First-principles data

Compound; Symmetry; Functional; Result
ordered Mg1.5Zn0.5BiSbN4; No. 1; HSE06; "crystal density 6.373 g/cm^3; mean distance to the closest neighbouring atom 2.044 Å; unit cell dimension a 5.436 Å; b-axis lattice constant 5.776 Å; unit-cell edge length c 7.567 Å; mean interatomic distance between magnesium and its 4 nearest neighbouring atoms 2.130 Å"
Lu4S3O4; No. 38; r2SCAN; "crystal density 8.109 g/cm^3; mean distance to the closest neighbouring atom 2.240 Å; unit cell dimension a 8.069 Å; b-axis lattice constant 3.687 Å; unit-cell edge length c 11.84 Å; mean interatomic distance between lutetium and its 4 nearest neighbouring atoms 2.209 Å"
Pd4Cd4Ag; No. 44; r2SCAN; "crystal density 10.55 g/cm^3; mean distance to the closest neighbouring atom 2.832 Å; unit cell dimension a 4.010 Å; b-axis lattice constant 8.845 Å; unit-cell edge length c 8.726 Å; mean interatomic distance between silver and its 12 nearest neighbouring atoms 2.913 Å"
Ba3SrMg2Si4O14; Cm; HSE06; "crystal density 4.111 g/cm^3; mean distance to the closest neighbouring atom 1.820 Å; unit cell dimension a 11.50 Å; b-axis lattice constant 11.61 Å; unit-cell edge length c 5.353 Å; β (conventional cell) 90.47 °"